Simulation summary

Within rev-vdW-DF2, the reaction 3 Al(CH3CH(CH2)CH3)3(g) + Ni(EtCp)2(g) → NiAl3(s) + 2 cyclo[C(CHCH3)CHCHCHCH](g) + 9 CH3C(CH2)CH3(g) + 11/2 H2(g) (remark: this method missed its lab check, putting depositions too far uphill) is found to have a ZPE-uncorrected reaction energy (electronic energies only) of 6.00 eV, a ΔG_rxn (200 °C, each gas at 1 bar) of -4.30 eV, a ΔG_rxn (300 °C, each gas at 1 bar) of -6.11 eV and a ΔG_rxn (400 °C, each gas at 1 bar) of -7.93 eV.

the reaction 103/5 CuAl(s) + Cu(hfac)(vtms)(g) → 12/5 Cu9Al4(s) + 2/3 Al2O3(s) + 23/12 Al4C3(s) + 2 AlF3(s) + SiC(s) + 13/4 CH4(g) (hfac: hexafluoroacetylacetonate, vtms: vinyltrimethylsilane, SiC5H12) was studied in RPBE//rev-vdW-DF2 (remark: this method missed its lab check, putting depositions too far uphill), where its ZPE-uncorrected reaction energy (electronic energies only) equals -21.01 eV, its ΔG_rxn (200 °C, each gas at 1 bar) equals -21.59 eV, its ΔG_rxn (300 °C, each gas at 1 bar) equals -21.64 eV and its ΔG_rxn (400 °C, each gas at 1 bar) equals -21.70 eV.

the reaction TaBr5(g) + H2(g) + NH3(g) → TaN(s) + 5 HBr(g) was studied in r2SCAN+rVV10//rev-vdW-DF2 (remark: this method missed its lab check, putting depositions too far uphill), where its ZPE-uncorrected reaction energy (electronic energies only) equals 2.29 eV, its ΔG_rxn (200 °C, each gas at 1 bar) equals 0.74 eV, its ΔG_rxn (300 °C, each gas at 1 bar) equals 0.49 eV and its ΔG_rxn (400 °C, each gas at 1 bar) equals 0.25 eV.

the reaction Ni(CH2CHCH2)2(g) + 4 SiH3N(CH3)2(g) → NiSi2(s) + 2 SiH3CH2CHCH2(g) + 4 HN(CH3)2(g) + H2(g) was studied in r2SCAN+rVV10//rev-vdW-DF2 (remark: this method missed its lab check, putting depositions too far uphill), where its ZPE-uncorrected reaction energy (electronic energies only) equals -1.66 eV, its ΔG_rxn (200 °C, each gas at 1 bar) equals -2.66 eV, its ΔG_rxn (300 °C, each gas at 1 bar) equals -2.92 eV and its ΔG_rxn (400 °C, each gas at 1 bar) equals -3.18 eV.